Computed values

crystal; space group; functional; remark; energy relative to the composition-weighted average of Mg₂CdHgTe₄ and Mg₂CdHgSe₄ in their I4̄ forms [meV/atom]
triclinic Mg₂CdHgTe₂Se₂; P1; B3PW91; doubtful: it includes the strain energy of another functional's geometry; 7.690